Pb2ZrSnO6 (P4/mmm) was studied in rSCAN, where its calculated E_g (direct) equals 2.919 eV.